Compound & Space group & Case & Functional & Remark & Result \\
\hline
rhombohedral Ga2Al5P4As3 & R3m, rhombohedral & +1.5% biaxial strain in the (10-10) plane & GGA-PBEsol & - & calculated band gap Eg 0.94 eV \\
orthorhombic Pb4SnSe2Te3 & Imm2, orthorhombic & - & HSE06 hybrid DFT & - & calculated direct gap Eg,dir 0.699 eV \\
PuB6 & P4/mmm & - & TASK & - & net magnetization 0.00 Bohr magnetons per atom \\
RhSn2 & Cmce & -2% uniaxial strain along [100] & OFR2 & doubtful: the average over energy may be far from the value at the Fermi level itself, and can even change the other way & mean density of states in a window of roughly ±0.4 eV centred on EF 0.391 states/eV per atom \\
cubic NO2 & Im-3, cubic & - & HSE06+D3(BJ) & - & calculated band gap Eg 4.37 eV \\
RbH2I & Pmmn & - & rev-vdW-DF2 & - & density ρ 3.095 g/cm^3; cell parameter a 5.062 angstrom; unit cell dimension b 5.326 angstrom \\
monoclinic Ag3In2 & C2/m, monoclinic & - & WC & - & calculated band gap Eg 0.00 eV \\
orthorhombic LaNi4In & Cmmm, orthorhombic & - & PET-OMat-S (machine-learned potential) & - & frequency of the lowest Γ-point optical mode (negative values denote imaginary frequencies) 85.76 cm⁻¹ \\